First-principles data

two H on one O site, (2H)_O, in amorphous InGaZnO$_4$ with a low density of 4.75 g/cm³, averaged over sites by HISS (remark: a learned potential made the glass; not checked against measurements) → min. hopping barrier (single hop), H moving among metals, charge state 0 0.85 eV